V_O with added S near the a-Al2O3/a-In3GaZn2O8 interface, d_int = 0.4 Å (in a-Al2O3, from interface #1) by HSE06 (remark: one site in one model; this method missed its lab check) -> isotropic S-33 hyperfine coupling of the atom with the most spin (charge state +1) 19.0 MHz
N dangling bond (backed by three Ga) with S in place of the N near the interface of SiO2 on the polar faces of GaN, 1.0 Å deep in GaN, interface 2, N-face (000-1) GaN/SiO2 by HSE06 (remark: one site in one model; this method missed its lab check) -> isotropic S-33 hyperfine coupling of the atom with the most spin (charge state +1) 133.9 MHz
a Si dangling bond (backed by three O) with added S near the interface of SiO2 on Si(001), 3.1 Å into the amorphous SiO2 from interface 1 by HSE06 (remark: one site in one model; this method missed its lab check) -> isotropic S-33 hyperfine coupling of the atom with the most spin (charge state 0) 10.7 MHz